Calculated properties

## underdense amorphous InGaZnO4 of density 4.75 g/cm³, O atom (neighbours Zn at 1.98 Å (which has 4 O), Zn at 1.98 Å (4 O), In at 2.05 Å (4 O); 2.66 Å from the defect) at interstitial H (charge -1; as H on metal; nearest metals Ga at 1.6 Å, In at 2.3 Å, Zn at 2.7 Å, Ga at 3.0 Å and Ga at 3.0 Å)
DFT-r2SCAN results
remark: not checked against measurements; a learned potential made the glass; usually not the lowest form at this charge; includes a lasting rearrangement of the glass; without the cell's charged background, about 0.2 eV higher per unit of positive charge; with the core hole its sign may differ
initial-state O 1s core-level binding energy shift relative to the O average in the defect-free film: -0.72 eV
initial-state ΔBE(O 1s) vs. the same atom without the defect: -1.25 eV